Formula  Case  Method  Remark  Result
amorphous InGaZnO4 (a-InGaZnO4)  In atom (bonded to 4 O and 1 H; to 5 O without the defect; 1.87 Å from the defect) at an O vacancy holding one H (charge +1; as H on metal; the missing O was bonded to 2 In and 2 Zn; nearest metals Zn at 1.9 Å, In at 2.0 Å, In at 2.4 Å, Zn at 2.5 Å and Zn at 3.8 Å)  r²SCAN  such values missed their lab check, which had only other elements; a learned potential made the glass  quadrupole coupling C_Q of ¹¹⁵In 288 MHz; field-gradient asymmetry η 0.36
amorphous InGaZnO_x (In/Ga/Zn molar ratio 2/3/1)  In atom (bonded to 5 O; 2.50 Å from the defect) at interstitial H (charge -1; as a hydroxyl; nearest metals Zn at 2.4 Å, In at 2.5 Å, In at 2.5 Å, In at 2.6 Å and In at 2.9 Å)  LAK on r²SCAN geometries  such values missed their lab check, which had only other elements; a learned potential made the glass; metals trap two of the electrons, and in HSE06 such forms are almost never as stable as charge +1; includes a lasting rearrangement of the glass  quadrupole coupling C_Q of ¹¹⁵In 117 MHz
amorphous In-Ga oxide (In:Ga = 1:1)  In atom (bonded to 5 O; 3.23 Å from the defect) at interstitial H (charge -1; as a hydroxyl; nearest metals Ga at 2.4 Å, Ga at 2.4 Å, Ga at 2.6 Å, In at 2.9 Å and In at 3.1 Å)  HSE06 on r²SCAN geometries  such values missed their lab check, which had only other elements; a learned potential made the glass; it may ionize in a larger cell; metals trap two of the electrons, and in HSE06 such forms are almost never as stable as charge +1; includes a lasting rearrangement of the glass  quadrupole coupling C_Q of ¹¹⁵In -266 MHz
amorphous In-Ga mixed oxide with a molar In-to-Ga ratio of 3:1  In atom (neighbours O at 2.11, 2.14, 2.14, 2.23 and 2.25 Å; nearest metal In at 2.96 Å; 3.76 Å from the defect) at an O vacancy (charge +2; the missing O was bonded to 4 In and 1 Ga; nearest metals Ga at 2.2 Å, In at 2.2 Å, In at 2.4 Å, In at 2.5 Å and In at 2.6 Å)  LAK on r²SCAN geometries  such values missed their lab check, which had only other elements; a learned potential made the glass; includes a lasting rearrangement of the glass; the sign means little, as η is near 1  quadrupole coupling C_Q of ¹¹⁵In -203 MHz; field-gradient asymmetry η 0.94